Simulation summary

| formula | symmetry | case | theory | result |
|---|---|---|---|---|
| ordered Ta0.2Nb1.8C | P3m1 | B(C) (site 2 of 5), doped with 6.67% boron | r2SCAN | lattice constant a 3.134 Å; lattice constant c 24.93 Å; mean distance from the doped site to its 6 nearest neighbours 2.232 Å; change in volume per atom 0.323 % |
| ZrSnSe4 | - | sheet | r2SCAN | lattice constant a 3.794 Å; lattice constant b 6.723 Å; mean distance to the nearest neighbour 2.697 Å; height between the outermost atoms 3.157 Å; mean distance from Zr to its 6 nearest neighbours 2.711 Å |
| MnRu2As | P4/mmm | - | r2SCAN | lattice constant a 4.190 Å; lattice constant c 3.090 Å |
| YRu2Ga2B | P4/mmm | Co(Ru), 1 out of 8 | r2SCAN | lattice constant a 4.123 Å; lattice constant c 5.434 Å; mean distance from the doped site to its 2 nearest neighbours 2.010 Å; change in volume per atom -1.267 % |
| AgAuCl4 | - | Mg(Ag) in a sheet, 1 out of 6 | r2SCAN | lattice constant a 4.109 Å; lattice constant b 13.04 Å; height between the outermost atoms 3.232 Å; mean distance from the doped site to its 4 nearest neighbours 2.514 Å; change in area per atom -1.337 % |
| Sc4AsTe3 | I4/mmm | - | r2SCAN | lattice constant a 5.771 Å; lattice constant c 11.73 Å; density 5.421 g/cm³; mean distance to the nearest neighbour 2.786 Å; shortest distance between two atoms 2.607 Å |
| Pd2B | Pnnm | Li(Pd), 1 out of 16 | r2SCAN | lattice constant a 4.671 Å; lattice constant b 5.174 Å; lattice constant c 3.157 Å; mean distance from the doped site to its 3 nearest neighbours 2.325 Å; change in volume per atom 0.205 % |
| MnAuSe4 | P2/m | Br substituting for Se (next to 2 Au and 1 Mn), 12.5% Br | PBEsol | lattice constant a 4.936 Å; lattice constant b 3.606 Å; lattice constant c 7.056 Å; mean distance from the doped site to its 3 nearest neighbours 2.614 Å; change in volume per atom 0.624 % |
| Ti4IrCu | - | (110)-oriented slab, thickness ≈ 8 Å | PBEsol | lattice constant a 4.234 Å; lattice constant b 10.03 Å; mean distance to the nearest neighbour 2.560 Å; height between the outermost atoms 6.479 Å |
| LaPt2B2C | I4/mmm | P(C), 1 out of 5 | r2SCAN | lattice constant a 3.915 Å; lattice constant c 10.93 Å; mean distance from the doped site to its 2 nearest neighbours 2.000 Å; change in volume per atom 3.317 % |
| Zr3S3Se2Te | P3m1 | Sb(Zr) (next to 6 S), 1 out of 12 | r2SCAN+D3(BJ) | lattice constant a 3.770 Å; lattice constant c 18.30 Å; mean distance from the doped site to its 6 nearest neighbours 2.631 Å; change in volume per atom 0.428 % |
| La2Pd4GeAs3 | C222 | Si substituting for As (5-fold site), 1 in 9 | r2SCAN | lattice constant a 6.208 Å; lattice constant b 6.225 Å; lattice constant c 10.11 Å; mean distance from the doped site to its 5 nearest neighbours 2.421 Å; change in volume per atom -0.327 % |
| CsBiSe2 | R-3m | Sb(Bi), 1 out of 7 | HSE06 | lattice constant a 4.324 Å; lattice constant c 25.12 Å; mean distance from the doped site to its 6 nearest neighbours 2.919 Å; change in volume per atom -0.626 % |
| Cu2ZnIn2Se5 | Cm | - | r2SCAN | lattice constant a 21.27 Å; lattice constant b 4.104 Å; lattice constant c 5.762 Å; density 5.602 g/cm³; mean distance to the nearest neighbour 2.454 Å; β of the conventional cell 105.7 ° |
| scheelite-type HfGeO4 | - | Re(Hf), 1 out of 10 | HSE06 | lattice constant a 4.846 Å; lattice constant c 10.44 Å; mean distance from the doped site to its 8 nearest neighbours 2.151 Å; change in volume per atom -0.866 % |
| ordered W0.5Mo0.5Se2 | R3m | As(Se) (site 4 of 4), 1 out of 16 | r2SCAN+rVV10 | lattice constant a 3.318 Å; lattice constant c 38.54 Å; mean distance from the doped site to its 3 nearest neighbours 2.516 Å; change in volume per atom -1.297 % |
| Co6Ga5Ge | Cmmm | - | PBEsol | lattice constant a 4.020 Å; lattice constant b 12.07 Å; lattice constant c 5.691 Å; density 9.316 g/cm³; mean distance to the nearest neighbour 2.442 Å; shortest distance between two atoms 2.429 Å |
| SiSbSe3 | - | two-dimensional crystal | r2SCAN | lattice constant a 6.725 Å; height between the outermost atoms 3.677 Å |
| Ag2V4O11 | P-1 | - | HSE06 | lattice constant a 15.61 Å; lattice constant b 3.517 Å; lattice constant c 9.589 Å |
| Hf3Se | Cmcm | Sn substituting for Hf (15-fold site), 1 in 18 | r2SCAN | lattice constant a 3.416 Å; lattice constant b 10.74 Å; mean distance from the doped site to its 15 nearest neighbours 3.294 Å; change in volume per atom 0.971 % |
| SbTeS | P-1 | - | PBEsol | lattice constant a 4.097 Å; lattice constant b 6.457 Å; lattice constant c 7.364 Å; density 5.581 g/cm³; mean distance to the nearest neighbour 2.558 Å; mean distance from S to its 3 nearest neighbours 2.671 Å |
| Ta3Cu2Al3 | P3m1 | - | r2SCAN | lattice constant a 4.374 Å; lattice constant c 7.931 Å; density 9.489 g/cm³; mean distance to the nearest neighbour 2.559 Å; shortest distance between two atoms 2.431 Å |
| LaScAl2 | Fm-3m | Mn(Sc), 1 out of 8 | r2SCAN | lattice constant a 7.172 Å; mean distance from the doped site to its 8 nearest neighbours 3.058 Å; change in volume per atom -0.884 % |
| CdHg2Te3 | Pm | - | r2SCAN | lattice constant a 8.045 Å; lattice constant b 4.648 Å; lattice constant c 11.38 Å |